formula, symmetry, method, result
intermetallic Ti7Sn4, R-3m, r2SCAN, average partial charge on titanium by Bader partitioning 0.88 e; average partial charge on tin by Bader partitioning -1.54 e
intermetallic Ca5Zn3, P4/mmm, r2SCAN, mean atomic volume 28.8 Å3/atom